Simulation summary

Q: What does harmonic transition-state theory on r²SCAN+rVV10//rev-vdW-DF2 give for the reaction CHC* → CH* + C* on Co/Si-terminated CoSi(100) (remark: the same calculation in rev-vdW-DF2 missed its lab check on barriers; the surface itself rearranges; the slab's lower magnetic state isn't used)?
A: The log10 of the backward rate constant in site⁻¹ s⁻¹ at 300 °C and unit coverages is 4.9.

Task: estimate the harmonic transition-state theory on RPBE//rev-vdW-DF2 result for BH2I* dissociation to BH2* + I* at the (321) surface of molybdenum (remark: no saddle was found on the path).
Answer: log10 of the backward rate constant in site⁻¹ s⁻¹ at 300 °C and unit coverages 0.0 and log10 of the reaction probability per gas-surface collision at 300 °C 0.0

Q: What does harmonic transition-state theory on RPBE//rev-vdW-DF2 give for the reaction Ru(Me-amd)(CO)* → Ru(Me-amd)* + CO* on Ru(10-11) (Me-amd: N,N'-dimethylacetamidinate)?
A: The log10 of the backward rate constant in site⁻¹ s⁻¹ at 300 °C and unit coverages is 8.0.

Task: estimate the harmonic transition-state theory on optB88-vdW//rev-vdW-DF2 result for NiCl2* + SiCl3* -> NiCl* + SiCl4* on Si-terminated NiSi2 (111) (remark: the same calculation in rev-vdW-DF2 missed its lab check on barriers; only an estimate, as no saddle converged; further bonds break past the saddle).
Answer: log10 of the backward rate constant in site⁻¹ s⁻¹ at 300 °C and unit coverages 8.2